LiSr4Fe3O12 (space group Im-3m), neutral Sr vacancy, 40-atom cell
functional: r2SCAN
remark: doubtful
spin polarisation in the vicinity of the Fermi level: -39.41 %

Ca2Mn3NiAs4 (space group P-4m2)
functional: PBEsol
spin polarisation in the vicinity of the Fermi level: -43.74 %
maximum site-projected spin moment: 3.241 Bohr magnetons

Rb2LiVF6 (space group Fm-3m)
functional: PBEsol
spin polarisation in the vicinity of the Fermi level: 100 %
maximum site-projected spin moment: 1.504 Bohr magnetons

Fe5Co (space group P-3m1), Zn substituting for Fe (site 2 of 5), 10% Zn
functional: HSE06
spin polarisation in the vicinity of the Fermi level: -56.47 %
M_tot per cell: 29.78 Bohr magnetons
maximum site-projected spin moment: 3.072 Bohr magnetons